amorphous In-Ga-Zn oxide (In:Ga:Zn = 3:2:1), O atom (bonded to 3 In and 1 Ga; 3.35 Å from the defect) at interstitial H (charge -1; as a hydroxyl; nearest metals Zn at 2.5 Å, Ga at 2.5 Å, In at 2.7 Å, In at 2.8 Å and Ga at 3.0 Å); r2SCAN (remark: such values missed their lab check; a learned potential made the glass; metals trap two of the electrons, and in HSE06 such forms are almost never as stable as charge +1); ¹⁷O quadrupole coupling C_Q (eQV_zz/h) -1.76 MHz; quadrupolar asymmetry 0.58
amorphous phase of In-Ga-Zn-O with 1:1:2 cation stoichiometry, O atom (bonded to 1 Ga and 3 Zn; 3.55 Å from the defect) at interstitial H (charge +1; as a hydroxyl; nearest metals Zn at 2.5 Å, Zn at 2.6 Å, Zn at 2.6 Å, Zn at 2.9 Å and Zn at 3.0 Å); r2SCAN (remark: such values missed their lab check; a learned potential made the glass; includes a lasting rearrangement of the glass); ¹⁷O quadrupole coupling C_Q (eQV_zz/h) -1.56 MHz; quadrupolar asymmetry 0.68
amorphous In-Zn mixed oxide with a molar In-to-Zn ratio of 1:2, O atom (bonded to 2 In and 2 Zn; 2.85 Å from the defect) (the higher in coupling of 2 such) at an O vacancy holding two H (charge 0; as two H on metals; the missing O was bonded to 4 In; nearest metals In at 2.3 Å, In at 2.6 Å, In at 2.6 Å, In at 2.8 Å and Zn at 3.0 Å); HSE06 on r2SCAN geometries (remark: such values missed their lab check; a learned potential made the glass); ¹⁷O quadrupole coupling C_Q (eQV_zz/h) 3.12 MHz
amorphous phase of In-Ga-Zn-O with 1:2:1 cation stoichiometry, O atom (bonded to 2 Ga and 1 Zn; 3.49 Å from the defect) at interstitial H (charge -1; as a hydroxyl; nearest metals Ga at 2.5 Å, Ga at 2.6 Å, Ga at 2.6 Å, In at 2.7 Å and Ga at 3.4 Å); HSE06 on r2SCAN geometries (remark: such values missed their lab check; a learned potential made the glass; metals trap two of the electrons, and in HSE06 such forms are almost never as stable as charge +1; includes a lasting rearrangement of the glass); ¹⁷O quadrupole coupling C_Q (eQV_zz/h) 5.27 MHz